DFT results

Ca2TiO4 (I4/mmm) | r²SCAN | electron effective mass mn* (density of states) 1.9 mₑ | effective conduction band density of states (300 K) 6.5e+19 per cm³ | energy separation between the two lowest conduction bands 0.77 eV | valence-band hole effective mass 1.5 mₑ | density-of-states mass md* for holes 3.1 mₑ | effective DOS Nv (T = 300 K) 1.4e+20 per cm³
Pa2CI2 (P-3m1) | r2SCAN+rVV10 | DOS(EF) (with SOC) 0.75 per eV per atom